DFT results

PaHfCo2 [P21/m] by r2SCAN => width of the hyperbolic energy window 0.00 eV, C*ab 1, lightness L* 80.8, a* (redness/greenness) 0.00, b* (yellowness/blueness) 1, lowest principal plasma energy 2.68 eV
Ti4AsN3 [P63/mmc] by r2SCAN => width of the hyperbolic energy window 0.00 eV, C*ab 10, lightness L* 85, a* (redness/greenness) -1, b* (yellowness/blueness) 10, lowest principal plasma energy 2.76 eV
W2N3 [Cm, monoclinic] by r2SCAN => width of the hyperbolic energy window 0.00 eV, C*ab 1, lightness L* 70.5, a* (redness/greenness) -1, b* (yellowness/blueness) 0.0, α_sol (flat surface) 59 %
Mn3FeGe2 [Ibam, orthorhombic] by r2SCAN => width of the hyperbolic energy window 0.00 eV, C*ab 4, lightness L* 78.8, a* (redness/greenness) 2, b* (yellowness/blueness) 4, lowest principal plasma energy 1.35 eV